Simulation summary

Zr₂Ni₂InSb (zirconium nickel indium antimonide) in Pm, #6 | r2SCAN shifted to the HSE06 gap + SOC | calculated blueshift of the absorption onset from the bandgap 0.16 eV | direct optical absorption onset E_onset at 10 μm⁻¹ 1.19 eV | optical absorption coefficient for vertical transitions at a wavelength of 589 nm 43 per μm | η_max of an ideal 0.5 μm thick solar cell (direct transitions only) 7.0 %
AgInS2 in Pna21 | r2SCAN shifted to the HSE06 gap | calculated blueshift of the absorption onset from the bandgap 0.07 eV | direct optical absorption onset E_onset at 10 μm⁻¹ 3.04 eV | optical absorption coefficient for vertical transitions at a wavelength of 589 nm 5.4 per μm | η_max of an ideal 0.5 μm thick solar cell (direct transitions only) 28.2 %
RbKOs₂O₈ (rubidium potassium osmium oxide) in I4̄m2, #119 | r2SCAN shifted to the HSE06 gap | calculated blueshift of the absorption onset from the bandgap 0.07 eV | direct optical absorption onset E_onset at 10 μm⁻¹ 1.77 eV | optical absorption coefficient for vertical transitions at a wavelength of 589 nm 0.00 per μm | η_max of an ideal 0.5 μm thick solar cell (direct transitions only) 12.4 %
AgYSeS in R3̄m, #166 | r2SCAN shifted to the HSE06 gap | calculated blueshift of the absorption onset from the bandgap 0.11 eV | direct optical absorption onset E_onset at 10 μm⁻¹ 2.91 eV | optical absorption coefficient for vertical transitions at a wavelength of 589 nm 0.00 per μm | η_max of an ideal 0.5 μm thick solar cell (direct transitions only) 11.1 %